Calculated properties

bare W-terminated WC(0001), reaction HfCl4 → HfCl3* + Cl* at a full inhibitor layer of (dimethylamino)trimethylsilane (bound by SiMe3(NMe2) → SiC4H12N* + CH3*; 1.1 per nm²), 0.88 nm² surface unit cell | r2SCAN+rVV10 | dTS(Hf–Cl), reacting atoms 2.57 Å | dTS(Cl–W), reacting atoms 2.87 Å | dTS(Hf–W), reacting atoms 2.86 Å